DFT results

r2SCAN run on Zr6RuIn2 (space group P-62m) finished: calculated electronic band gap = 0.00 eV
HISS run on CaP4 (space group P21/c), (010) surface, 5.2 Å film finished: calculated electronic band gap = 1.25 eV
PBEsol run on tetragonal LaPtPdGa2 (space group P4/nmm, no. 129) finished: calculated electronic band gap = 0.00 eV
PBEsol run on triclinic TaNb2MoAs4 (space group P1, no. 1) finished: calculated electronic band gap = 0.00 eV
optPBE-vdW run on Ta5Nb6Pd (space group Immm) finished: calculated electronic band gap = 0.00 eV
N12-SX run on monoclinic CaLaAgSe3 (space group P2_1/m, no. 11) finished: calculated electronic band gap = 1.58 eV
LDA run on trigonal WMoRu6 (space group P-3m1, no. 164) finished: calculated electronic band gap = 0.00 eV
HSE06 run on tetragonal Cu8Sn(110) (space group I4/mmm, no. 139), t_film = 11.0 Å finished: calculated electronic band gap = 0.00 eV